Crystal; Space group; System; experimental value; Theory; Result
InGa3As2Sb2; P3m1, trigonal; (11-20) surface plane, 8.6 Å film; -; PBEsol; electron affinity 3.7 eV
3C-silicon carbide; F-43m, cubic; -; band gap = 2.3 eV (3C, indirect); HSE06+D3(BJ); calculated band gap 2.3 eV